Computed values

[r²SCAN] ReGa3 (space group No. 136): unscreened Drude plasma frequency ħω_p = 1.97 eV, energy of the lowest plasmon mode = 0.87 eV, photon-energy span of the clear window above the plasmon = 0.00 eV, solar absorptance at zero transmittance = 60 %, daylight transmittance of a 10 nm film = 37 %, spectral extent of optical hyperbolicity = 0.00 eV
[HSE06] MnHfF6 (space group No. 12): theoretical minimum direct energy gap = 6.30 eV, theoretical E_gap with SO coupling = 5.87 eV